First-principles data

Crystal; Space group; Functional; Result
TlSb₄F₁₃; I-4, No. 82; DFT-r2SCAN; "nearest-neighbour bond length d(Sb–F) 1.95 angstrom; nearest-neighbour bond length d(Tl–F) 2.78 angstrom"
TaVO₄; C2/m, No. 12; r2SCAN+U; "nearest-neighbour bond length d(Ta–O) 1.82 angstrom; nearest-neighbour bond length d(V–O) 1.91 angstrom"
AgZnRhF₆; P-31c, No. 163; DFT-r2SCAN; "nearest-neighbour bond length d(Rh–F) 1.99 angstrom; nearest-neighbour bond length d(Zn–F) 2.04 angstrom; nearest-neighbour bond length d(Ag–F) 2.43 angstrom"
MgSiAsP; I2₁2₁2₁, No. 24; DFT-r2SCAN; "nearest-neighbour bond length d(Si–P) 2.26 angstrom; nearest-neighbour bond length d(Si–As) 2.35 angstrom; nearest-neighbour bond length d(Mg–P) 2.56 angstrom"